Computed values

formula & space group & system & functional & result \\
\hline
Zr-Bi compound ZrBi & P213, #198 & neutral C interstitial, 32-atom cell & r2SCAN meta-GGA & density of states within about 0.4 eV of the Fermi level 0.437 states/eV per atom \\
Nb-Co-Cu compound Nb2Co3Cu & R-3m, #166 & neutral Nb-site vacancy, 24-atom cell & OFR2 & density of states within about 0.4 eV of the Fermi level 1.237 states/eV per atom; spin polarisation near the Fermi level -12.84 %; net spin moment of the cell 11.39 μB; largest spin moment on one atom 0.958 μB \\
Ge5SiC & Imm2, #44 & - & HSE06 hybrid DFT & density of states within about 0.4 eV of the Fermi level 0.056 states/eV per atom \\
Au-Cu compound Au3Cu & Pmmn, #59 & substitutional Ag on the Au site (site 2 of 2), 1 in 24 & r2SCAN meta-GGA & density of states within about 0.4 eV of the Fermi level 0.281 states/eV per atom \\